Calculated properties

1. the gas-phase ligand exchange Ru(CH3)Cp(CO)2 + SiH3N(CH3)2 → Ru(N(CH3)2)Cp(CO)2 + SiH3CH3: transition-state theory with Eckart tunneling on PW6B95-D3(BJ)//ωB97X-D3(BJ) (remark: not checked against measurements) log10(k∞/cm³ molecule⁻¹ s⁻¹) at 100 °C -50.7, log10(k∞/cm³ molecule⁻¹ s⁻¹) at 200 °C -43.5, log10(k∞/cm³ molecule⁻¹ s⁻¹) at 300 °C -38.8, log10(k∞/cm³ molecule⁻¹ s⁻¹) at 400 °C -35.5
2. gas-phase protolysis YCp3 + N2H4 → Y(NH2NH)Cp2 + CpH: transition-state theory with Eckart tunneling on r2SCAN-D4//ωB97X-D3(BJ) (remark: the same calculation in ωB97M-V missed its lab check on rates) log10(k∞/cm³ molecule⁻¹ s⁻¹) at 100 °C -18.1, log10(k∞/cm³ molecule⁻¹ s⁻¹) at 200 °C -17.2, log10(k∞/cm³ molecule⁻¹ s⁻¹) at 300 °C -16.6, log10(k∞/cm³ molecule⁻¹ s⁻¹) at 400 °C -16.1
3. gas-phase abstraction Rh(EtCp)(CO)2 + Br → Rh(cyclo[C(CHCH3)CHCHCHCH])(CO)2 + HBr: transition-state theory with Eckart tunneling on r2SCAN-D4//ωB97X-D3(BJ) (remark: not checked against measurements; the pair may be trapped as a complex) log10(k∞/cm³ molecule⁻¹ s⁻¹) at 100 °C -9.5, log10(k∞/cm³ molecule⁻¹ s⁻¹) at 200 °C -9.5, log10(k∞/cm³ molecule⁻¹ s⁻¹) at 300 °C -9.5, log10(k∞/cm³ molecule⁻¹ s⁻¹) at 400 °C -9.5
4. the gas-phase protolysis Ru(dmpd)2 + N2H4 → Ru(NH2NH)(dmpd) + Hdmpd, Hdmpd: 2,4-dimethyl-1,3-pentadiene, dmpd: 2,4-dimethylpentadienyl: transition-state theory with Eckart tunneling on r2SCAN-D4//ωB97X-D3(BJ) (remark: the same calculation in ωB97M-V missed its lab check on rates) log10(k∞/cm³ molecule⁻¹ s⁻¹) at 100 °C -21.1, log10(k∞/cm³ molecule⁻¹ s⁻¹) at 200 °C -18.2, log10(k∞/cm³ molecule⁻¹ s⁻¹) at 300 °C -17.3, log10(k∞/cm³ molecule⁻¹ s⁻¹) at 400 °C -16.8
5. the gas-phase protolysis InCl2I + HI → InClI2 + HCl: transition-state theory with Eckart tunneling on r2SCAN-D4//ωB97X-D3(BJ) (remark: the same calculation in ωB97M-V missed its lab check on rates; overstated, as the saddle lies below the reactants) log10(k∞/cm³ molecule⁻¹ s⁻¹) at 100 °C -9.9, log10(k∞/cm³ molecule⁻¹ s⁻¹) at 200 °C -10.4, log10(k∞/cm³ molecule⁻¹ s⁻¹) at 300 °C -10.8, log10(k∞/cm³ molecule⁻¹ s⁻¹) at 400 °C -11.1
6. the gas-phase abstraction SiH2I2 + GeH3 → SiH2I + GeH3I: transition-state theory with Eckart tunneling on PW6B95-D3(BJ)//ωB97X-D3(BJ) log10(k∞/cm³ molecule⁻¹ s⁻¹) at 100 °C -14.6, log10(k∞/cm³ molecule⁻¹ s⁻¹) at 200 °C -14.2, log10(k∞/cm³ molecule⁻¹ s⁻¹) at 300 °C -14.0, log10(k∞/cm³ molecule⁻¹ s⁻¹) at 400 °C -13.8
7. bimolecular oxidative-addition reaction between Ru(CH2CHCHCH2)(CO)2(g) and CH3OH(g) producing RuH(CH2CHCHCH2)(CH3O)(CO)2(g): transition-state theory with Eckart tunneling on PBE0-D3(BJ)//ωB97X-D3(BJ) (remark: the same calculation in ωB97M-V missed its lab check on rates; part of the path wasn't followed, so the barrier may be higher; may be far slower at low pressure) log10(k∞/cm³ molecule⁻¹ s⁻¹) at 100 °C -27.6, log10(k∞/cm³ molecule⁻¹ s⁻¹) at 200 °C -25.0, log10(k∞/cm³ molecule⁻¹ s⁻¹) at 300 °C -23.2, log10(k∞/cm³ molecule⁻¹ s⁻¹) at 400 °C -21.9
8. gas-phase reaction SiH(CH3)3 + PH3 → CH3Si(CH3)2PH2 + H2: transition-state theory with Eckart tunneling on CCSD(T)//ωB97X-D3(BJ) (remark: the same calculation in ωB97M-V missed its lab check on rates) log10(k∞/cm³ molecule⁻¹ s⁻¹) at 100 °C -48.9, log10(k∞/cm³ molecule⁻¹ s⁻¹) at 200 °C -41.6, log10(k∞/cm³ molecule⁻¹ s⁻¹) at 300 °C -36.7, log10(k∞/cm³ molecule⁻¹ s⁻¹) at 400 °C -33.1
9. gas-phase reaction TaH2(CH3O)3 + H2 → TaH3(CH3O)2 + CH3OH: transition-state theory with Eckart tunneling on PBE0-D3(BJ)//ωB97X-D3(BJ) (remark: the same calculation in ωB97M-V missed its lab check on rates) log10(k∞/cm³ molecule⁻¹ s⁻¹) at 100 °C -27.5, log10(k∞/cm³ molecule⁻¹ s⁻¹) at 200 °C -24.3, log10(k∞/cm³ molecule⁻¹ s⁻¹) at 300 °C -22.2, log10(k∞/cm³ molecule⁻¹ s⁻¹) at 400 °C -20.7
10. gas-phase ligand exchange Rh(Me-amd)(CO)2 + SiH2Cl2 → RhCl(CO)2 + SiH2ClN(C(CH3)(NCH3))(CH3), Me-amd: N,N'-dimethylacetamidinate: transition-state theory with Eckart tunneling on r2SCAN-D4//ωB97X-D3(BJ) (remark: not checked against measurements; a lower saddle may exist) log10(k∞/cm³ molecule⁻¹ s⁻¹) at 100 °C -21.4, log10(k∞/cm³ molecule⁻¹ s⁻¹) at 200 °C -20.3, log10(k∞/cm³ molecule⁻¹ s⁻¹) at 300 °C -19.6, log10(k∞/cm³ molecule⁻¹ s⁻¹) at 400 °C -19.1
11. bimolecular oxidative-addition reaction between RhH(PF3)3(g) and CH4(g) producing RhH2(CH3)(PF3)3(g): transition-state theory with Eckart tunneling on r2SCAN-D4//ωB97X-D3(BJ) (remark: the same calculation in ωB97M-V missed its lab check on rates; may be far slower at low pressure) log10(k∞/cm³ molecule⁻¹ s⁻¹) at 100 °C -23.1, log10(k∞/cm³ molecule⁻¹ s⁻¹) at 200 °C -20.9, log10(k∞/cm³ molecule⁻¹ s⁻¹) at 300 °C -19.4, log10(k∞/cm³ molecule⁻¹ s⁻¹) at 400 °C -18.4
12. the gas-phase protolysis MoH2(EtCp)2 + HCl → MoH(EtCp)2Cl + H2: transition-state theory with Eckart tunneling on PW6B95-D3(BJ)//ωB97X-D3(BJ) (remark: the same calculation in ωB97M-V missed its lab check on rates) log10(k∞/cm³ molecule⁻¹ s⁻¹) at 100 °C -26.7, log10(k∞/cm³ molecule⁻¹ s⁻¹) at 200 °C -23.8, log10(k∞/cm³ molecule⁻¹ s⁻¹) at 300 °C -21.9, log10(k∞/cm³ molecule⁻¹ s⁻¹) at 400 °C -20.6
13. the gas-phase ligand exchange VCl4 + SiH3N(CH3)2 → V(N(CH3)2)Cl3 + SiH3Cl: transition-state theory with Eckart tunneling on PBE0-D3(BJ)//ωB97X-D3(BJ) (remark: not checked against measurements) log10(k∞/cm³ molecule⁻¹ s⁻¹) at 100 °C -18.9, log10(k∞/cm³ molecule⁻¹ s⁻¹) at 200 °C -18.2, log10(k∞/cm³ molecule⁻¹ s⁻¹) at 300 °C -17.7, log10(k∞/cm³ molecule⁻¹ s⁻¹) at 400 °C -17.4
14. gas-phase reaction of SiH2(CH3)(N(CH3)2) and AlH3 yielding SiH3N(CH3)2 and AlH2(CH3): transition-state theory with Eckart tunneling on ωB97M-V//ωB97X-D3(BJ) (remark: not checked against measurements) log10(k∞/cm³ molecule⁻¹ s⁻¹) at 100 °C -22.9, log10(k∞/cm³ molecule⁻¹ s⁻¹) at 200 °C -21.1, log10(k∞/cm³ molecule⁻¹ s⁻¹) at 300 °C -19.8, log10(k∞/cm³ molecule⁻¹ s⁻¹) at 400 °C -19.0
15. the gas-phase oxidative addition Ru(C6H6) + CH4 → RuH(C6H6)(CH3): transition-state theory with Eckart tunneling on ωB97M-V//ωB97X-D3(BJ) (ωB97X-V for some structures) (remark: this method missed its lab check on rates; spin-contaminated; a lower saddle may exist; needs a change of spin, so may be far slower; a far lower saddle may exist; may be far slower at low pressure; a path in another spin may be far faster) log10 of the singlet-channel high-pressure limiting rate coefficient in cm³ molecule⁻¹ s⁻¹ at 100 °C -15.4, log10 of the singlet-channel high-pressure limiting rate coefficient in cm³ molecule⁻¹ s⁻¹ at 200 °C -14.8, log10 of the singlet-channel high-pressure limiting rate coefficient in cm³ molecule⁻¹ s⁻¹ at 300 °C -14.4, log10 of the singlet-channel high-pressure limiting rate coefficient in cm³ molecule⁻¹ s⁻¹ at 400 °C -14.0
16. exchange reaction GeH4(g) + Al(CH3)2Cl(g) → GeH3Cl(g) + AlH(CH3)2(g): transition-state theory with Eckart tunneling on PW6B95-D3(BJ)//ωB97X-D3(BJ) (remark: not checked against measurements) log10(k∞/cm³ molecule⁻¹ s⁻¹) at 100 °C -26.9, log10(k∞/cm³ molecule⁻¹ s⁻¹) at 200 °C -24.0, log10(k∞/cm³ molecule⁻¹ s⁻¹) at 300 °C -22.1, log10(k∞/cm³ molecule⁻¹ s⁻¹) at 400 °C -20.7
17. HfF4 + CH3C(O)OH → Hf(CH3C(O)O)F3 + HF (protonolysis, gas phase): transition-state theory with Eckart tunneling on r2SCAN-D4//ωB97X-D3(BJ) (remark: the same calculation in ωB97M-V missed its lab check on rates; overstated, as the saddle lies below the reactants) log10(k∞/cm³ molecule⁻¹ s⁻¹) at 100 °C -10.4, log10(k∞/cm³ molecule⁻¹ s⁻¹) at 200 °C -11.0, log10(k∞/cm³ molecule⁻¹ s⁻¹) at 300 °C -11.5, log10(k∞/cm³ molecule⁻¹ s⁻¹) at 400 °C -11.9
18. gas-phase ligand exchange Cu(dmap)2 + Zn(C2H5)2 → Cu(C2H5)(dmap) + Zn(C2H5)(dmap), dmap: 1-dimethylamino-2-propoxide: transition-state theory with Eckart tunneling on PW6B95-D3(BJ)//ωB97X-D3(BJ) (remark: not checked against measurements; overstated, as the saddle lies below the reactants) log10(k∞/cm³ molecule⁻¹ s⁻¹) at 100 °C -15.1, log10(k∞/cm³ molecule⁻¹ s⁻¹) at 200 °C -14.5, log10(k∞/cm³ molecule⁻¹ s⁻¹) at 300 °C -14.8, log10(k∞/cm³ molecule⁻¹ s⁻¹) at 400 °C -15.0
19. the gas-phase addition Mo((CH3)3CN)2Cl2 + BH3 → MoH(BH2NC(CH3)3)((CH3)3CN)Cl2: transition-state theory with Eckart tunneling on r2SCAN-D4//ωB97X-D3(BJ) (remark: not checked against measurements; in ωB97M-V at 300 °C it's limited by collisions, so only an upper bound; overstated, as the saddle lies below the reactants; may be far slower at low pressure) log10(k∞/cm³ molecule⁻¹ s⁻¹) at 100 °C -9.2, log10(k∞/cm³ molecule⁻¹ s⁻¹) at 200 °C -9.2, log10(k∞/cm³ molecule⁻¹ s⁻¹) at 300 °C -9.1, log10(k∞/cm³ molecule⁻¹ s⁻¹) at 400 °C -9.1
20. the gas-phase oxidative addition Rh(acac)(CO) + HF → RhH(acac)F(CO), acac: acetylacetonate: transition-state theory with Eckart tunneling on PBE0-D3(BJ)//ωB97X-D3(BJ) (remark: the same calculation in ωB97M-V missed its lab check on rates; may be far slower at low pressure) log10(k∞/cm³ molecule⁻¹ s⁻¹) at 100 °C -15.4, log10(k∞/cm³ molecule⁻¹ s⁻¹) at 200 °C -14.9, log10(k∞/cm³ molecule⁻¹ s⁻¹) at 300 °C -14.6, log10(k∞/cm³ molecule⁻¹ s⁻¹) at 400 °C -14.3
21. gas-phase ligand exchange Sb(N(CH3)2)3 + SiH2Cl2 → Sb(N(CH3)2)2Cl + SiH2ClN(CH3)2: transition-state theory with Eckart tunneling on ωB97M-V//ωB97X-D3(BJ) (remark: not checked against measurements; part of the path wasn't followed, so the barrier may be higher; a lower saddle may exist; overstated, as the saddle lies below the reactants) log10(k∞/cm³ molecule⁻¹ s⁻¹) at 100 °C -18.2, log10(k∞/cm³ molecule⁻¹ s⁻¹) at 200 °C -17.8, log10(k∞/cm³ molecule⁻¹ s⁻¹) at 300 °C -17.5, log10(k∞/cm³ molecule⁻¹ s⁻¹) at 400 °C -17.3
22. gas-phase reaction MoO2Cl2 + CH3SH → MoO2(CH3S)Cl + HCl: transition-state theory with Eckart tunneling on r2SCAN-D4//ωB97X-D3(BJ) (remark: the same calculation in ωB97M-V missed its lab check on rates) log10(k∞/cm³ molecule⁻¹ s⁻¹) at 100 °C -20.6, log10(k∞/cm³ molecule⁻¹ s⁻¹) at 200 °C -19.3, log10(k∞/cm³ molecule⁻¹ s⁻¹) at 300 °C -18.4, log10(k∞/cm³ molecule⁻¹ s⁻¹) at 400 °C -17.8
23. gas-phase ligand exchange Mo(CH2CHCH2)Cp(CO)2 + AlI3 → MoCpI(CO)2 + Al(CH2CHCH2)I2: transition-state theory with Eckart tunneling on r2SCAN-D4//ωB97X-D3(BJ) (remark: not checked against measurements) log10(k∞/cm³ molecule⁻¹ s⁻¹) at 100 °C -24.8, log10(k∞/cm³ molecule⁻¹ s⁻¹) at 200 °C -21.7, log10(k∞/cm³ molecule⁻¹ s⁻¹) at 300 °C -20.6, log10(k∞/cm³ molecule⁻¹ s⁻¹) at 400 °C -19.9